Simulation summary

| Compound | Space group | Case | Theory | Remark | Result | experimental value |
|---|---|---|---|---|---|---|
| YHf2N3 | P-3m1 | - | r2SCAN | - | a-axis lattice constant 3.263 angstrom; unit cell dimension c 8.086 angstrom; density ρ 10.87 g/cm3; mean nearest-neighbour (NN) spacing 2.280 angstrom; shortest bond length from Hf to its first coordination sphere 2.241 angstrom; distance from hafnium to the furthest atom in its first coordination sphere 2.294 angstrom | - |
| Ca2SeH2 | I4/mmm | - | PBEsol | - | enthalpy of formation -1.16 eV per atom | - |
| RbKS | F-43m | - | HLE17 | - | theoretical lowest direct bandgap 3.744 eV | - |
| ordered KBr0.2I0.8 | I4/mmm | - | PBEsol | without LO-TO splitting | maximum zone-center phonon frequency (no LO-TO splitting) 137 cm⁻¹ | - |
| Zr2CrAu | Fm-3m | - | PET-OMat-S (machine-learned potential) | - | arithmetic mean of the Voigt and Reuss shear moduli 26.99 GPa; polycrystalline Young's modulus (Hill) 73.71 GPa; C11 114.9 GPa; C12 79.40 GPa; C44 35.74 GPa; ν_VRH 0.365 | - |
| BGaAl3As5 | Imm2 | - | B1WC | - | theoretical band-gap energy 1.64 eV | - |
| Cu3Ni | Pmm2 | with the lattice vectors of Cu3Al | HSEsol | - | theoretical band-gap energy 0.00 eV | unstrained Cu0.75Ni0.25 (alloy, Fm-3m): band gap 0 eV (metallic, no gap) |
| YRu2GeP | I4mm | - | vdW-DF | - | density of states within about 0.4 eV of the Fermi energy 0.416 states/eV per atom | - |
| LaPdIn2 | Fm-3m | - | r2SCAN | - | density ρ 8.396 g/cm3; mean nearest-neighbour (NN) spacing 3.125 angstrom; a-axis lattice constant 7.216 angstrom; mean separation ⟨d⟩ between palladium and its 8 closest neighbors 3.125 angstrom; mean separation ⟨d⟩ between lanthanum and its 8 closest neighbors 3.125 angstrom | - |
| InCrO2 | R-3m | - | PBEsol | doubtful | spin polarization near the Fermi level 64.45 % | - |
| BaAlGaB2O7 | R3 | +2.4% axial strain in the [11-20] direction | r2SCAN | - | theoretical lowest direct bandgap 4.947 eV | - |
| TiPtS2Se2 | P-3m1 | at 3 gigapascals | HSE06+D3(BJ) | without LO-TO splitting | maximum zone-center phonon frequency (no LO-TO splitting) 370 cm⁻¹ | - |
| SiTe2 | I-42d | - | PBEsol | - | volume 32.4 Å3/atom | - |
| HfTi2SiC4 | P3m1 | under biaxial strain of -0.8% in the (0001) plane | r2SCAN | - | a-axis lattice constant 3.341 angstrom; unit cell dimension c 10.69 angstrom; density ρ 5.628 g/cm3; mean nearest-neighbour (NN) spacing 1.983 angstrom; shortest bond length from Si to its first coordination sphere 1.852 angstrom; distance from silicon to the furthest atom in its first coordination sphere 1.999 angstrom | - |
| SnHf2SiO8 | P2/m | - | vdW-DF3-opt2 | - | volume 11.4 Å3/atom | - |
| MgZnSSe | P63mc | at 4 gigapascals | HSE06 | - | theoretical band-gap energy 3.37 eV | - |
| RhSn2 | I4/mcm | under biaxial strain of +3% in the (110) plane | WC | - | density of states within about 0.2 eV of the Fermi energy 0.449 states/eV per atom; energy relative to the unstrained structure 20.95 meV per atom; mean in-plane stress σ∥ (positive = tensile) 5.273 GPa | - |
| Ga3As2Sb | P63mc | - | PET-OMat-S (machine-learned potential) | - | volume 25.9 Å3/atom | - |
| ZrTiTa2Mo6 | Amm2 | under biaxial strain of -1% in the (001) plane | PBEsol | - | density of states within about 0.2 eV of the Fermi energy 0.821 states/eV per atom; energy relative to the unstrained structure 3.193 meV per atom; mean in-plane stress σ∥ (positive = tensile) -3.317 GPa | - |
| Ga4P3N | Pm-3m | - | HSE06 | - | volume 15.0 Å3/atom | - |
| VW2MoSi8 | P4/mmm | - | PET-OMat-S (machine-learned potential) | - | C44 172.5 GPa; ν_VRH 0.193; vL (polycrystal) 7.292 km s⁻¹; transverse sound velocity vt of the polycrystalline aggregate 4.497 km s⁻¹; Debye temperature from elastic wave velocities 621.0 K | - |
| LuInSe2 | R3m | under biaxial strain of +0.5% in the (0001) plane | PBEsol | - | lowest optical phonon frequency at Γ (imaginary shown as negative) 45.43 cm⁻¹ | - |
| Ca2GeSe3 | P-3m1 | - | r2SCAN | - | lowest optical phonon frequency at Γ (imaginary shown as negative) 28.82 cm⁻¹ | - |
| Ca2AlSi3 | Imm2 | - | PBEsol | - | bulk modulus 63 GPa | - |